An ordered monolayer of the alkyne C14H26 (R-C≡CH → RCC* + ½ H2, R = dodecyl) on adsorbate-free Cu(100) surface (surface density 4.51 molecules per nm², 2 in each cell) was studied in rev-vdW-DF2 (remark: not checked against measurements), where its SAM formation energy per molecule vs the unfunctionalized surface and gas-phase precursor (negative if exothermic) equals -1.96 eV, its ΔE$_{rxn}$ per unit area (vs uncoated surface + gas, negative if exothermic) equals -8.8 eV/nm² and its work function of the surface without the monolayer equals 4.81 eV.
An ordered monolayer of the alcohol C12H26O (R-OH → RO* + H*, R = dodecyl, H* on a surface anion) on alpha-phase Al$_2$O$_3$ with a clean exposed (0001) plane (surface density 3.41 molecules per nm², 2 in each cell) was studied in r2SCAN+rVV10 on rev-vdW-DF2 geometries (remark: not checked against measurements), where its SAM formation energy per molecule vs the unfunctionalized surface and gas-phase precursor (negative if exothermic) equals -2.72 eV.
Within BEEF-vdW on rev-vdW-DF2 geometries, an ordered monolayer of the phosphonic acid C6H7O3P (R-PO(OH)2 → RPO3H* + H*, R = phenyl, H* on a surface anion) on clean monoclinic HfO$_2$(001) (surface density 3.79 molecules per nm², 2 in each cell) (remark: not checked against measurements; includes a rearrangement of the surface) is found to have a SAM formation energy per molecule vs the unfunctionalized surface and gas-phase precursor (negative if exothermic) of -2.73 eV.